Calculated properties

4-atom Mo cluster on CH$_3$-covered Si(111) with full coverage of one CH$_3$ on each top-layer Si atom, most stable flat-lying geometry by r2SCAN+rVV10 (remark: may include a change of the surface itself) -> minimum Mo-Mo interatomic distance in the cluster 2.25 Å, shortest distance to a surface H atom 2.41 Å, net Bader charge of the cluster 0.15 e, m$_s$ of the cluster (Hirshfeld, net) 0.0 μ_B, cluster–support adhesion energy, E$_{adh}$ (gas-phase cluster fixed in the adsorbed geometry as reference, positive for binding) 0.82 eV
6-atom Mo cluster on α-SiO$_2$(101) (cristobalite) with a surface F density of 4.9 nm⁻², energetically best mounded or standing shape by r2SCAN+rVV10 -> minimum Mo-Mo interatomic distance in the cluster 2.22 Å, shortest distance to a surface F atom 2.23 Å, net Bader charge of the cluster 1.05 e, m$_s$ of the cluster (Hirshfeld, net) 0.0 μ_B, cluster–support adhesion energy, E$_{adh}$ (gas-phase cluster fixed in the adsorbed geometry as reference, positive for binding) 2.67 eV
Mo_4 cluster on a 1T-HfS$_2$ monolayer, most stable flat-lying geometry by r2SCAN+rVV10 (remark: the flat form isn't level) -> minimum Mo-Mo interatomic distance in the cluster 2.28 Å, shortest distance to a surface S atom 2.32 Å, net Bader charge of the cluster 1.74 e, m$_s$ of the cluster (Hirshfeld, net) 0.0 μ_B, cluster–support adhesion energy, E$_{adh}$ (gas-phase cluster fixed in the adsorbed geometry as reference, positive for binding) 7.37 eV
a 4-atom Mo cluster on hydroxylated α-Al2O3(0001), with 15.3 bridging OH per nm², lowest flat-lying form by r2SCAN+rVV10 (remark: the flat form isn't level) -> minimum Mo-Mo interatomic distance in the cluster 2.25 Å, shortest distance to a surface O atom 2.22 Å, net Bader charge of the cluster 0.24 e, m$_s$ of the cluster (Hirshfeld, net) 0.1 μ_B, cluster–support adhesion energy, E$_{adh}$ (gas-phase cluster fixed in the adsorbed geometry as reference, positive for binding) 2.36 eV